Simulation summary

1. m-zirconium dioxide, silicon-carbon pair (Si_Zr–C_O), charge +1, spin 1/2, on the O site with 4 Zr at a mean 2.21 Å, about C1 symmetry, nucleus: Zr with 7 O at 2.02 to 2.41 Å, 3.39 Å from the atom with the most spin: PBEsol on HSE06 geometries (remark: this charge is never the stable one; the isotropic part lacks core polarization) anisotropic component (A∥ − A_iso)/2 of the ⁹¹Zr hyperfine tensor -2.00 MHz